First-principles data

cubic AlAuMg (F-43m), wavelength: 633, thickness: 10 by PBE, for the best-conducting or the mean polarisation → energy of the lowest-lying plasmon mode for the most conducting or the mean polarization 2.62 eV
cubic BiTl2Na (Fm-3m) by r2SCAN, for the best-conducting or the mean polarisation (remark: above a zero of ε1 at 0.16 eV that is too damped to count) → energy of the lowest-lying plasmon mode for the most conducting or the mean polarization 10.85 eV
tetragonal AgScSb2 (P4/nmm), wavelength: 1550, thickness: 10 by PBEsol, for the best-conducting or the mean polarisation (remark: above a zero of ε1 at 1.84 eV that is too damped to count) → energy of the lowest-lying plasmon mode for the most conducting or the mean polarization 15.41 eV
hexagonal CuPtBa2P2 (P-6m2) by r2SCAN+rVV10, for the best-conducting or the mean polarisation → energy of the lowest-lying plasmon mode for the most conducting or the mean polarization 12.12 eV
pyrite-type platinum dibismuthide by r2SCAN+rVV10, for the best-conducting or the mean polarisation → energy of the lowest-lying plasmon mode for the most conducting or the mean polarization 14.52 eV
BaTaS3 (P63/mmc) by r2SCAN+rVV10, for the best-conducting or the mean polarisation → energy of the lowest-lying plasmon mode for the most conducting or the mean polarization 1.45 eV
cubic AlPd2Mg (Fm-3m), wavelength: 850, thickness: 10 by r2SCAN, for the best-conducting or the mean polarisation (remark: above a zero of ε1 at 2.81 eV that is too damped to count) → energy of the lowest-lying plasmon mode for the most conducting or the mean polarization 15.93 eV
tetragonal InAuMg (P4_2/mmc) by r2SCAN, for the best-conducting or the mean polarisation → energy of the lowest-lying plasmon mode for the most conducting or the mean polarization 8.48 eV
rhombohedral TaHg3S2 (R3m), wavelength: 633, thickness: 10 by r2SCAN, for the best-conducting or the mean polarisation → energy of the lowest-lying plasmon mode for the most conducting or the mean polarization 12.70 eV
tetragonal Nb2Sr3O7 (I4/mmm), wavelength: 633, thickness: 10 by r2SCAN+rVV10, for the best-conducting or the mean polarisation → energy of the lowest-lying plasmon mode for the most conducting or the mean polarization 1.94 eV
rhombohedral In7Nb2C (R-3m) by r2SCAN, for the best-conducting or the mean polarisation → energy of the lowest-lying plasmon mode for the most conducting or the mean polarization 12.99 eV
hexagonal Al4GaW (P6_322) by r2SCAN, for the best-conducting or the mean polarisation → energy of the lowest-lying plasmon mode for the most conducting or the mean polarization 18.04 eV